Formula  Symmetry  System  Functional  Result
Cs2In2As2O  C2/m  (110) surface, 12.1 Å film  DFT (LDA)  EA 2.7 eV
Au12Ge  Im-3, no. 204  gold-site copper (Cu(Au)), 8.33% Cu  DFT-HSE06  mean density of states in a window of roughly ±0.4 eV centred on E_F 0.274 states/eV per atom
Sc4As3S  Cmmm, no. 65  scandium-site vanadium (next to 4 As and 2 S), 1 in 16  SevenNet-0 (machine-learned potential)  energy of substitution 2.8 eV
BaPdGe  P213  (001) surface, 6.7 Å film  DFT-r2SCAN  theoretical VBM–CBM gap 0.0 eV
Ga3AlPAs3  P3m1, no. 156  -  DFT-r2SCAN  lattice constant a 3.959 Å; cell parameter along the c axis 13.05 Å
Al2Se5  C2/m, no. 12  2D sheet, 4 layers  N12-SX  theoretical lowest direct band-gap energy E_dir 2.432 eV
Pt6Al3In5Si  R3, no. 146  -  DFT-r2SCAN  crystallographic density D_x 11.20 g/cc; average nearest-neighbor distance 2.583 Å; lattice constant a 7.631 Å; cell parameter along the c axis 16.34 Å; mean nearest-neighbour (NN) distance of indium for a coordination number of 11 2.964 Å; mean nearest-neighbour (NN) distance of aluminum for a coordination number of 11 2.912 Å
(001)-oriented Ti3W surface  Cmcm, no. 63  4.4 Å film  vdW-DF-cx  mean density of states in a window of roughly ±0.2 eV centred on E_F 1.588 states/eV per atom